Computed values

transition-state theory on RPBE//r²SCAN+rVV10 predicts that the etch step *RuCl2 + *Cl → RuCl3(g) (the Ru is an adatom, and takes Cl from the terrace) on RuAl(110) with a terrace Cl coverage of 1.0 nm⁻² (1.00 nm² cell) (remark: not checked against measurements; its electronic state is in doubt; r2SCAN+rVV10's magnetism here may be an artefact; the products lie above the transition state) has a log10[k(25 °C)/s⁻¹] for crossing the barrier of 2.3, a log10[k(250 °C)/s⁻¹] for crossing the barrier of 6.9 and a log10[k(600 °C)/s⁻¹] for crossing the barrier of 9.4.
transition-state theory on ωB97M-V//r²SCAN+rVV10 predicts that the reaction (O)2AlEt* + H2O → (O)2Al(OH)* + C2H6 (co-reactant's ligand exchange; following O-H* + AlEt3 → O-AlEt2* + C2H6 and then O-H* + O-AlEt2* → (O)2AlEt* + C2H6; the grafted Al is bonded to two O and one OH of the surface) on hydroxylated (0001) surface of α-Al₂O₃ with a bridging OH density of 15.3 nm⁻² (1.37 nm² cell) (remark: r2SCAN+rVV10 missed its lab check on barriers) has a log10(k/s⁻¹) from the adsorbed state at 300 °C of 3.2 and a log10(k/s⁻¹) from the adsorbed state at 400 °C of 4.7.
transition-state theory on r²SCAN+rVV10 gives the reaction Ga(CH3)2* + H* → GaCH3* + CH4(g) (elimination from an adsorbed fragment; the group's CH3 leaves with the other site's H) at neighbouring atoms of two dimers in one row (Ge-Ga(CH3)2 and Ge-H) on otherwise H-passivated Si(001)-(2 × 1) surface (2.36 nm² cell) (remark: not checked against measurements) a log₁₀[k(400 °C)/s⁻¹] for the barrier-crossing step of 0.9, a log₁₀[k(600 °C)/s⁻¹] for the barrier-crossing step of 3.6, a log₁₀[k(800 °C)/s⁻¹] for the barrier-crossing step of 5.2 and a log₁₀[k(1000 °C)/s⁻¹] for the barrier-crossing step of 6.4.
transition-state theory on HSE06-D3(BJ)//r²SCAN+rVV10 predicts that the reaction Si(SiH3)4(g) → Si(SiH3)3* + SiH3* (dissociative adsorption) at two bonded surface atoms (bare Ge and bare Ge) on otherwise H-covered Ge(110) (1.36 nm² cell) (remark: r2SCAN+rVV10 missed its lab check on barriers) has a log10(k/s⁻¹) from the adsorbed state at 300 °C of 4.3, a log10(k/s⁻¹) from the adsorbed state at 400 °C of 5.5 and a log10(k/s⁻¹) from the adsorbed state at 500 °C of 6.4.
transition-state theory on RPBE//r²SCAN+rVV10 gives the reaction N-H* + Al(OiPr)3 → N-Al(OiPr)2* + iPrOH (first ligand exchange) on β-Si3N4(0001) with 6.0 NH2 and 6.0 NH per nm² (1.50 nm² cell) (remark: r2SCAN+rVV10 missed its lab check on barriers) a log10(k/s⁻¹) from the adsorbed state at 100 °C of -1.3, a log10(k/s⁻¹) from the adsorbed state at 200 °C of 1.8, a log10(k/s⁻¹) from the adsorbed state at 300 °C of 3.7 and a log10(k/s⁻¹) from the adsorbed state at 400 °C of 5.2.
transition-state theory on rev-vdW-DF2//r²SCAN+rVV10 gives the reaction O-H* + O-TiI3* → (O)2TiI2* + HI (later ligand exchange; following O-H* + TiI4 → O-TiI3* + HI; the grafted Ti is bonded to one O and one OH of the surface) on OH-terminated amorphous SiO₂ (4.1 OH/nm²) (1.45 nm² cell) (remark: r2SCAN+rVV10 missed its lab check on barriers; one patch of a glass that a learned potential made) a lg(k/s⁻¹) at 100 °C of 6.8, a lg(k/s⁻¹) at 200 °C of 7.9, a lg(k/s⁻¹) at 300 °C of 8.6 and a lg(k/s⁻¹) at 400 °C of 9.1.
transition-state theory on rev-vdW-DF2//r²SCAN+rVV10 predicts that the reaction O-H* + (O)2GaMe* → (O)3Ga* + CH4 (later ligand exchange; following O-H* + GaMe3 → O-GaMe2* + CH4 and then O-H* + O-GaMe2* → (O)2GaMe* + CH4; the grafted Ga is bonded to three O of the surface) on hydroxylated monoclinic HfO2(001), with 7.6 bridging OH per nm² (1.06 nm² cell) (remark: r2SCAN+rVV10 missed its lab check on barriers; a higher saddle may lie on the way; may be largely strain) has a log₁₀[k(100 °C)/s⁻¹] for the barrier-crossing step of -16.4, a log₁₀[k(200 °C)/s⁻¹] for the barrier-crossing step of -10.2, a log₁₀[k(300 °C)/s⁻¹] for the barrier-crossing step of -6.2 and a log₁₀[k(400 °C)/s⁻¹] for the barrier-crossing step of -3.4.
transition-state theory on HSE06-D3(BJ)//r²SCAN+rVV10 gives the ligand transfer F* + SiCl(CH3)3 → Cl* + SiF(CH3)3, which hands Cl to a top Li atom (originally bonded to 5 F) on LiF surface with (100) orientation (1.18 nm² cell) (remark: r2SCAN+rVV10 missed its lab check on barriers; the products lie above the transition state) a log10(k/s⁻¹) from the adsorbed state at 150 °C of -3.3, a log10(k/s⁻¹) from the adsorbed state at 250 °C of -0.2 and a log10(k/s⁻¹) from the adsorbed state at 350 °C of 1.9.
transition-state theory on rev-vdW-DF2//r²SCAN+rVV10 predicts that the reaction Si-H* + Sb(OEt)3 → Si-Sb(OEt)2* + EtOH (ligand exchange on a hydrogen-ended surface) on H-terminated Si(100)-(2×1) with one H per dimer atom (1.18 nm² cell) (remark: not checked against measurements) has a log10(k/s⁻¹) from the adsorbed state at 100 °C of 2.1, a log10(k/s⁻¹) from the adsorbed state at 200 °C of 4.3, a log10(k/s⁻¹) from the adsorbed state at 300 °C of 5.8 and a log10(k/s⁻¹) from the adsorbed state at 400 °C of 6.8.
transition-state theory on ωB97M-V//r²SCAN+rVV10 predicts that the reaction AsH2C(CH3)3(g) → AsHC(CH3)3* + H* (dissociative adsorption; AsHC(CH3)3 goes to the Ga atom and H to the As atom) at two bonded surface atoms (bare Ga and bare As) on clean GaAs(110) (1.35 nm² cell) (remark: r2SCAN+rVV10 missed its lab check on barriers) has a log10(k/s⁻¹) from the adsorbed state at 400 °C of 1.8, a log10(k/s⁻¹) from the adsorbed state at 550 °C of 3.8 and a log10(k/s⁻¹) from the adsorbed state at 700 °C of 5.3.
transition-state theory on rev-vdW-DF2//r²SCAN+rVV10 gives the etch step *RuF3 + *F → RuF4(g) (the Ru is an adatom, and takes F from the terrace) on Ru(10-10) with 1.1×10¹⁴ cm⁻² F adsorbed on the terrace (0.92 nm² cell) (remark: not checked against measurements; a higher saddle may lie on the way; its electronic state is in doubt; r2SCAN+rVV10's magnetism here may be an artefact; the initial surface has a lower form; the products lie above the transition state) a log10[k(25 °C)/s⁻¹] for crossing the barrier of 11.5, a log10[k(250 °C)/s⁻¹] for crossing the barrier of 12.0 and a log10[k(600 °C)/s⁻¹] for crossing the barrier of 12.3.
transition-state theory on ωB97M-V//r²SCAN+rVV10 predicts that the ligand transfer F* + SiCl4 → Cl* + SiFCl3, which hands Cl to a top Ca atom (originally bonded to 7 F) on CaF₂ surface with (111) orientation (1.52 nm² cell) (remark: r2SCAN+rVV10 missed its lab check on barriers; this method's largest rise lies between other states) has a log10(k/s⁻¹) from the adsorbed state at 150 °C of 8.1, a log10(k/s⁻¹) from the adsorbed state at 250 °C of 9.0 and a log10(k/s⁻¹) from the adsorbed state at 350 °C of 9.5.